Formula & Symmetry & System & Theory & Remark & Formation energy [eV per atom] \\
\hline
Ba2Mg3Zr2Co2 & P2/m & - & GGA-PBEsol & doubtful: it includes the strain energy of another functional's geometry & 0.12 \\
Bi4Sb4S6TeSe5 & Pm & - & r2SCAN+rVV10 & doubtful: it includes the strain energy of another functional's geometry & -0.37 \\
TiSiO4 (titanium orthosilicate) & P2 & - & MACE-MPA-0 (machine-learned potential) & - & -3.06 \\
SnTiSe4 & P2/m & nanosheet, 1 ML & PET-OMat-S (machine-learned potential) & doubtful: it includes the strain energy of another functional's geometry & -0.67 \\
TaHfC2 & Cm & - & r²SCAN & - & -0.99 \\
SnGeO4 & Pmn2_1 & - & RPBE & doubtful: it includes the strain energy of another functional's geometry & -1.39 \\
Ga2AlN3 & Immm & - & LDA & doubtful: it includes the strain energy of another functional's geometry & -0.79 \\
Te11Se & C2 & - & r²SCAN & doubtful: it includes the strain energy of another functional's geometry & 0.04 \\
ScAl2BiO6 & R3 & - & MACE-MPA-0 (machine-learned potential) & - & -2.77 \\
SnHfSe3S & - & nanosheet & PET-MAD-S 1.6+D3(BJ) (machine-learned potential) & - & -0.95 \\
SrNbO3 & P4/mbm & - & LDA & - & -3.29 \\
Hf3Ge3N4O6 & Amm2 & - & GGA-PBEsol & - & -1.72 \\
Bi3SbS2Te4 & Cm & - & SevenNet-0+D3(BJ) (machine-learned potential) & - & -0.29 \\
Hf2CO & R-3m & - & LDA & doubtful: it includes the strain energy of another functional's geometry & -2.09 \\
GaBiO3 & R3c & - & r2SCAN+rVV10 & doubtful: it includes the strain energy of another functional's geometry & -1.78 \\
Li10PNCl4 & Pm & - & MACE-MPA-0 (machine-learned potential) & - & -1.18 \\
NiRuMo & C2/m & - & WC & doubtful: it includes the strain energy of another functional's geometry & 0.07 \\
Nb3TiZr2 & P-6m2 & - & PET-OMAD-S (machine-learned potential) & - & 0.17 \\
Y2Sc3AlN6 & Pmmm & - & PET-OMat-S (machine-learned potential) & - & -1.62 \\
AlGaInN3 & P2_1 & - & PET-OMat-S+D3(BJ) (machine-learned potential) & - & -0.73 \\
MgGeAsP & I212121 & - & PBE+D3(BJ) & doubtful: it includes the strain energy of another functional's geometry & -0.25 \\
Nb4S3Se2Te3 & Pm & - & PBE+D3(BJ) & - & -0.82 \\
NbTi2Hf2N5 & R3m & - & PET-OMat-S (machine-learned potential) & - & -1.62 \\
Cs8N2BrCl & F-43m & - & GGA-PBE & doubtful: it includes the strain energy of another functional's geometry & -0.19 \\